First-principles data

compound  space group  theory  incompressibility [GPa]
YTi2Mn3  P4/mmm, #123  PET-OMat-S (machine-learned potential)  77